First-principles data

compound; symmetry; system; functional; remark; calculated Eg (direct) [eV]; measured
BiO2; C2/c; (001) in-plane biaxial strain of +2%; r2SCAN+rVV10; -; 1.438; unstrained BiO2 (monoclinic, C2/c): optical gap 2.0 eV (powder, UV-Vis diffuse reflectance)
HgPb2SnS4; C2/m; -; LC-ωPBE; doubtful: the step to a band edge, which was taken from another method's bands, may not hold here; 4.521; -